Calculated properties

Cu₄ScY₃ [Im3̄m], biaxially strained by +1.5% in the (001) plane by PET-MAD-S 1.6 (machine-learned potential) -> volume per atom 20.2 Å³/atom
Nb₃Se₈V [P3m1] by GGA-PBE (remark: doubtful: it includes the strain energy of another functional's geometry) -> formation enthalpy -0.81 eV per atom
NaRb₅Se₃ [P6̄2m] by GGA-PBEsol -> volume per atom 39.9 Å³/atom
O₆Pb₂SnTi [Pmm2], +1.5% (001) biaxial strain, out-of-plane dimension fixed by HSE -> calculated direct band gap 3.226 eV
As₂PTlZn₃ [P6̄m2], biaxially strained by -1% in the (0001) plane by r²SCAN -> volume per atom 21.4 Å³/atom
Hg₂SSe [Cm] by Stillinger-Weber (force field) -> volume per atom 26.6 Å³/atom
AsBGaP [P3m1], -2.4% (0001) biaxial strain, out-of-plane dimension fixed by GGA-PBEsol -> mean density of states in a window of roughly ±0.2 eV centred on E_F 0.168 states/eV per atom, mean magnitude of the group velocity on the Fermi surface 4.218 10⁵ m/s, E(ε) − E(0) 14.12 meV/atom, mean in-plane stress (negative in compression) -5.842 GPa
beta-N₄Sn₃ by r²SCAN (remark: doubtful: it includes the strain energy of another functional's geometry) -> formation enthalpy 0.21 eV per atom
ClHNa₂ [R3̄m], biaxially strained by +3% in the (0001) plane by LDA -> E(ε) − E(0) 4.962 meV/atom, mean in-plane stress (negative in compression) 1.470 GPa
AuCu3Ge4 [P2/m], -1.5% uniaxial strain along [100] by LDA -> calculated band gap E_g 0.00 eV
CuRu [Pm3̄m], in the unit cell of RuAl by GGA-PBEsol -> second-order elastic constant C44 153.5 GPa, VRH Poisson's ratio 0.363
AlCrN₂Ti₄ [P6̄m2], uniaxial strain ∥ [0001]: +1%, transverse dimensions constant by r²SCAN -> net magnetization 0.36 μ_B/atom
K2CoNiO3 [C2/c] by r²SCAN -> net magnetization 0.00 μ_B/atom
Fe2AlB2 [Cmmm], +1% biaxial strain in the (100) plane, other dimensions held by GGA-PBE -> average nearest-neighbor distance 2.021 Å, d_min(Al–first shell) 2.299 Å, longest Al bond length in the first coordination shell 2.299 Å
ZrTiO4 [P2/c], +2% biaxial strain in the (010) plane by GGA-PBEsol -> CBM effective mass 0.72 m_e
PtS2 [P-3m1] by PBE+D3(BJ) -> second-order elastic constant C44 49.13 GPa
N₅V₃Zr₂ [R3̄m] by GGA-PBE (remark: doubtful) -> mean density of states in a window of roughly ±0.2 eV centred on E_F 0.721 states/eV per atom
RuNiGe2 [P21], +1% biaxial strain in the (010) plane by GGA-PBE -> total DOS at the Fermi energy 0.158 states/eV per atom, E(ε) − E(0) 1.862 meV/atom, mean in-plane stress (negative in compression) 2.110 GPa
Pb2ZrHfO6 [Fm-3m] by GGA-PBE -> D_calc 8.933 g/cm³, average nearest-neighbor distance 2.252 Å, unit-cell parameter a 8.340 Å, average nearest-neighbor distance at the 6-coordinate Hf site 2.075 Å
alumotantite (AlO₄Ta), biaxially strained by -3% in the (100) plane by GGA-PBE (remark: doubtful: the k-points may have missed a band edge, or a crossing of bands) -> hole conductivity effective mass (directional harmonic mean) 1.647 m_e
AsF₈Ta [Cmmm], under 1 GPa by optB88-vdW (remark: doubtful: the result may have an error that comes from the set-up or the analysis) -> CBM effective mass 1.74 m_e
GaAlAsSb [R3m] by PET-OMAD-S+D3(BJ) (machine-learned potential) -> compression modulus 62 GPa
GeHf₂O₈Si [I4̄], biaxially strained by +1% in the (100) plane by MACE-MPA-0 (machine-learned potential) -> E(ε) − E(0) 2.368 meV/atom, mean in-plane stress (negative in compression) 3.605 GPa
GeH₂HgO₄ [Pmc2₁] by r²SCAN -> hole conductivity effective mass (directional harmonic mean) 1.789 m_e